First-principles data

SiO* on Si-terminated Mo3Si(110) was studied in rev-vdW-DF2 (remark: this method missed its lab check), where its E_ads (negative if bound) equals -2.70 eV and its formation energy relative to H2O(g), SiH4(g) and H2(g) equals -1.39 eV.
clean monoclinic HfO2(-111) substrate after GeH4 adsorption (not dissociated, surface concentration 0.76E14 cm-2) was studied in rev-vdW-DF2//r²SCAN+rVV10 (remark: not checked against measurements), where its adsorption energy E_ads (negative = exothermic) equals -0.37 eV.
NH3 on low-cristobalite SiO2(101) with OSiMe3 and OH densities of 2.4 and 2.4 per nm², respectively (not dissociated, surface concentration 0.61E14 cm-2) was studied in r²SCAN+rVV10 (remark: not checked against measurements; one of several forms of this termination), where its adsorption energy E_ads (negative = exothermic) equals -0.77 eV.
Within RPBE//rev-vdW-DF2, MoI4* on Si-terminated Mo5Si3(110) (remark: the same calculation in rev-vdW-DF2 missed its lab check; some starts fell apart, so it may be short-lived) is found to have an E_ads (negative if bound) of -1.73 eV and a formation energy w.r.t. Mo(s) + HI(g) + H2(g) of -2.86 eV.
Within r²SCAN+rVV10 in VASP, enolic acetylacetone (acacH) on clean Cu(100) (not dissociated, surface concentration 0.99E14 cm-2) (remark: this method missed its lab check) is found to have an adsorption energy E_ads (negative = exothermic) of -0.97 eV.
Within HSE06-D3//r²SCAN+rVV10, AlCl3 on Cl-terminated Si0.5Ge0.5(100)-(2×1), with one Cl per dimer atom (not dissociated, surface concentration 0.82E14 cm-2) (remark: not checked against measurements; one random arrangement of the alloy; counts from the monomer, though the vapour can be largely dimers) is found to have an adsorption energy E_ads (negative = exothermic) of -0.70 eV.
AlMe2Cl adsorbed on bare β-Ga2O3(010) (coverage 0.73 per nm², intact) was studied in RPA@PBEsol//r²SCAN+rVV10 (remark: not checked against measurements; counts from the monomer, though the vapour can be largely dimers; the surface is metastable, as it has a lower form; at best metastable, as a reacted form is lower in r2SCAN+rVV10), where its adsorption energy E_ads (negative = exothermic) equals -2.74 eV.
Within rev-vdW-DF2, acetone adsorbed on bare CoSi2(111), ending in a Si-Co-Si trilayer (not dissociated, surface concentration 0.91E14 cm-2) (remark: not checked against measurements; a bond of the surface opens) is found to have an adsorption energy E_ads (negative = exothermic) of -0.94 eV.
Mo(CO)6/rutile SnO2(110), hydroxylated (terminal OH: 4.7 nm⁻², bridging OH: 4.7 nm⁻²) (not dissociated, surface concentration 0.78E14 cm-2) was studied in HSE06-D3//r²SCAN+rVV10 (remark: not checked against measurements; depends on the slab's thickness), where its adsorption energy E_ads (negative = exothermic) equals -0.54 eV.
Within HSE06-D3//r²SCAN+rVV10, adsorbed ClF3 on amorphous InGaZnO4 at an OH coverage of 6.9 groups per nm² (not dissociated, surface concentration 0.86E14 cm-2) (remark: not checked against measurements; one small patch, and a learned potential made the glass; the surface is metastable, as it has a lower form; at best metastable, as a reacted form is lower in r2SCAN+rVV10) is found to have an adsorption energy E_ads (negative = exothermic) of -0.88 eV.
HNMe2 adsorbed on AlN(0001), with NH2 on three in four of the top Al atoms and NH3 on the rest (not dissociated, surface concentration 1.00E14 cm-2) was studied in rev-vdW-DF2//r²SCAN+rVV10 (remark: not checked against measurements; the slab has an unscreened polarization field), where its adsorption energy E_ads (negative = exothermic) equals -0.43 eV.
CH3CH(CH3)NCH2 adsorbed on Al/Co-terminated CoAl(110) was studied in optB88-vdW//rev-vdW-DF2 (remark: the same calculation in rev-vdW-DF2 missed its lab check), where its E_ads (negative if bound) equals -2.02 eV and its formation energy relative to CH4(g), NH3(g) and H2(g) equals 2.10 eV.
Ir(EtCp)(chd) adsorbed on Ir(211) (chd: 1,3-cyclohexadiene) was studied in RPBE//rev-vdW-DF2 (remark: the same calculation in rev-vdW-DF2 missed its lab check), where its E_ads (negative if bound) equals -1.91 eV and its formation energy w.r.t. Ir(s) + CH4(g) + H2(g) equals 13.96 eV.
MeNHNH2 adsorbed on hydroxylated α-Al2O3(0001), with 15.3 bridging OH per nm² (coverage 0.73 per nm², intact) was studied in ωB97M-V//r²SCAN+rVV10 (remark: not checked against measurements), where its adsorption energy E_ads (negative = exothermic) equals -0.72 eV.
CH3F/PtSi(011), Si-terminated, axes b < a < c was studied in r²SCAN+rVV10//rev-vdW-DF2 (remark: the same calculation in rev-vdW-DF2 missed its lab check), where its E_ads (negative if bound) equals -0.24 eV and its formation energy relative to CH4(g), HF(g) and H2(g) equals 0.96 eV.
Within ωB97M-V//r²SCAN+rVV10, SiMe3(NEt2) adsorbed on diamond(100)-(2×1), with one H on each dimer atom (not dissociated, surface concentration 0.99E14 cm-2) (remark: not checked against measurements) is found to have an adsorption energy E_ads (negative = exothermic) of -0.70 eV.
Within r²SCAN+rVV10, SiHMe3 adsorbed on bare TiN(111), ending in Ti (not dissociated, surface concentration 1.08E14 cm-2) (remark: this method missed its lab check; the slab's magnetism is unchecked; the slab's magnetism is probably much exaggerated; at best metastable, as a reacted form is lower in r2SCAN+rVV10) is found to have an adsorption energy E_ads (negative = exothermic) of -1.02 eV.
HF* on Si-terminated NiSi2(111) was studied in rev-vdW-DF2 (remark: this method missed its lab check), where its E_ads (negative if bound) equals -0.19 eV.
HfCp(NMe2)3 adsorbed on chlorinated rutile TiO2(110), with 2.6 terminal Cl and 2.6 bridging Cl per nm² (not dissociated, surface concentration 0.87E14 cm-2) was studied in RPBE-D3//r²SCAN+rVV10 (remark: not checked against measurements; the gap nearly closes, so it's sensitive to the cell and method; depends on the slab's thickness), where its adsorption energy E_ads (negative = exothermic) equals -1.28 eV.
Within HSE06-D3//r²SCAN+rVV10, Si2Cl6 on the bare p(2×2)-reconstructed Ge(100) surface with buckled dimers (not dissociated, surface concentration 0.78E14 cm-2) (remark: the same calculation in r2SCAN+rVV10 missed its lab check; at best metastable, as a reacted form is lower in r2SCAN+rVV10) is found to have an adsorption energy E_ads (negative = exothermic) of -1.03 eV.
N2O adsorbed on a free monolayer of MoS2, with one top S in 16 missing (coverage 0.72 per nm², intact) was studied in HSE06-D3//r²SCAN+rVV10 (remark: not checked against measurements; at best metastable, as a reacted form is lower in r2SCAN+rVV10), where its adsorption energy E_ads (negative = exothermic) equals -2.00 eV.
O2(ads) on Rh(111) with an initial EtCp coverage of 1.9 per nm² (1.57 nm² of surface per periodic cell) was studied in rev-vdW-DF2 (remark: this method missed its lab check on clean surfaces), where its E_ads (negative if bound) equals -1.97 eV.
Within r²SCAN+rVV10, HCl on β-Si3N4(0001) (6.0 F/nm², 6.0 NH/nm²) (not dissociated, surface concentration 0.67E14 cm-2) (remark: not checked against measurements) is found to have an adsorption energy E_ads (negative = exothermic) of -0.26 eV.
Within optB88-vdW//rev-vdW-DF2, Ru(CH2CHCH2)2(cod) adsorbed on Ru(0001) (cod: 1,5-cyclooctadiene) (remark: the same calculation in rev-vdW-DF2 missed its lab check) is found to have an E_ads (negative if bound) of -1.45 eV and a formation energy w.r.t. Ru(s) + CH4(g) + H2(g) of 13.04 eV.